Computed values

1. KBC [P6₃/mmc, No. 194]: hybrid DFT (HSE06) theoretical band gap 1.11 eV